| compound | case | theory | remark | integrated molar absorption coefficient summed over their IR stretching bands (before the step, field normal to the surface) [km/mol] |
|---|---|---|---|---|
| OH-terminated α-cristobalite SiO2(101) with 4.9 single Si-OH groups per nm² | those unreacted O-H bonds that were held in place (3 per cell) around the step O-SiMe3* + AlMe3 → O-AlMe2* + SiMe4 (earlier: SiMe3(NMe2) binds at O-H and loses NMe2 as HNMe2), A_cell = 1.6 nm² | finite-field PBEsol | not checked against measurements; each bond is taken as a local mode | 24 |